Simulation summary

r2SCAN run on vacant Si site near the interface between a SiO2 overlayer and Si0.75Ge0.25(001) constrained to the in-plane lattice of Si, at a depth of 5.0 Å in the Si0.75Ge0.25 from interface 1, with 1 Ge + 3 Si as nearest neighbors (remark: one site in one model; a nearby site is lower; a lower state of another sort isn't counted; not converged with the cell's size; the same calculation in HSE06 missed its lab check) finished: 0/-1 trap level above the Si0.75Ge0.25 valence band edge = 0.10 eV